Simulation summary

At the r2SCAN meta-GGA level, Si diffusion along the coherent interface of Rh(111) with Ru(0001) (commensurate 1:1 supercell, rotated 0°, with Ru strained -0.6%/-0.6%) (remark: this method missed its lab check; an idealized interface) shows an E_m(Si_Rh–V_Rh) along [-101] of 1.00 eV and an E_m(Si_Rh–V_Rh) along [1-21] of 1.00 eV. According to r2SCAN meta-GGA, Si diffusion along the coincidence interface of Rh(111) with bcc Ta(110) (commensurate 6:5 supercell, rotated 19.5°, with Ta strained -0.4%/-2.4%) (remark: this method missed its lab check; an idealized interface; metastable, as the host can rebuild around the defect; may depend on the cell's width) has an E_m(Si_Rh–V_Rh) along [-101] of 0.98 eV and an E_m(Si_Rh–V_Rh) along [1-21] of 0.98 eV.